First-principles data

crystal; space group; system; functional; remark; result
amorphous multicomponent oxide with In, Ga and Zn cations in a mole ratio of 2:1:3; -; metal with a share of the trapped electrons at an O vacancy (charge 0); r2SCAN ΔSCF; "not checked against measurements; a learned potential made the glass; some sites may ionize in a larger cell; some sites include a lasting rearrangement of the glass"; "mean shift in In 3d core-electron binding energy (ΔCEBE) across the 5 sites whose first coordination shell is 5 O, measured from the In average in the defect-free film -0.53 eV; average Zn 2p binding energy shift for 7 sites occupied by Zn, with respect to the Zn average in the defect-free film 0.13 eV; lowest shift in Zn 2p core-electron binding energy (ΔCEBE) among 7 zinc sites, measured from the zinc mean in the defect-free film -0.13 eV; Zn 2p BE shift vs. the defect-free film's Zn mean (highest of 7 sites occupied by Zn) 0.61 eV; 1σ spread of the Zn 2p core-level binding-energy shift over 7 sites where that atom is Zn 0.23 eV"
4H-SiC; P63mc; F on C's site next to a vacancy of C, on the quasi-cubic site of C and the quasi-cubic site of C, net spin 1 μB at charge +2 and 0 μB at charge +1, in a metastable form at charge +1; HISS; such values missed their lab check; "photon energy of vertical emission on electron capture at charge +2, if radiative 1.42 eV; vertical electron photoionization energy of the defect in charge state +1 2.56 eV; photon energy of vertical emission on hole capture at charge +1, if radiative 1.12 eV; Franck-Condon photoionization energy for hole release from charge +2 2.26 eV"
amorphous In-Zn oxide (In:Zn = 5:1); -; O atom (bonded to 3 In at 2.09 to 2.19 Å) (the lower in coupling of 2 such), defect-free, quenched sample 7; HSE06 on r2SCAN geometries; "such values missed their lab check; a learned potential made the glass"; electric quadrupole coupling constant C_Q of the O-17 nucleus -2.80 MHz
cubic Y2O3; -; vanadium at the yttrium position, charge -1, spin 3/2, on the Y site with 6 O at a mean 2.28 Å, about S6 symmetry, nucleus: Y with 6 O at 2.23 to 2.33 Å, 3.45 Å from the atom with the most spin, mean of 6 alike; r2SCAN on HSE06 geometries; -; Voronoi atomic spin population ρ 0.002 electrons
a bilayer of H-WSeTe (Se-W-Te from the bottom) on H-WSeTe (Te-W-Se from the bottom) in AbA CbC stacking; -; sites lettered from the bottom, anions in capitals; rev-vdW-DF2; not checked against measurements; calculated band gap Eg 0.8 eV
cubic GaP; -; interstitial arsenic atom; DD-RSH-CAM; "a lower state may be missing; the guest may have taken a host atom's site; this method missed its lab check on levels"; "ZPL position for hole capture by a center of charge -1 1.38 eV; relaxation energy E_rel (hole capture, initial charge -1) 0.24 eV; ⟨ħω⟩ (h⁺ capture, initial q = -1) 29 meV; lower bound on the HR factor for hole capture at charge -1 8.6; ΔEb (classical, nonradiative hole capture, q = -1) 1.31 eV; PL peak position for radiative hole capture by the -1 charge state 1.13 eV"
bare TiSi2 (001) substrate (C54 phase); -; "C atom (in C2H6Al; bonded to 3 H and Al, and to Ti of the surface) of reacted AlHMe2 (split into C2H6Al (on Si and Ti) and H (on Si and Ti)), coverage 0.64 per nm²"; RPBE ΔSCF on r2SCAN+rVV10 geometries; "its lab check passed, but had no case like this; the thin slab distorts; the surface is metastable, as it has a lower form; other products may be lower"; binding energy of the C 1s photoemission line (zero at the Fermi level, calibrated using one measured line) 284.29 eV
α-quartz SiO2; P3_221; pair made of gallium at the silicon position and nitrogen at the oxygen position, in its lowest form at each charge; DD-r2SCAN; "the supercell may bias an open shell's anisotropy; not checked against measurements"; "slope of the defect formation energy versus biaxial strain in the (001) plane (tensile positive) for charge state 0 -69 meV/%; minimum ∂E_form/∂ε over orientations, uniaxial tension along [100] with lateral relaxation, charge state 0 -58 meV/%; highest slope of formation energy vs. tensile strain among defect orientations, uniaxial stress along [100], charge 0 6 meV/%"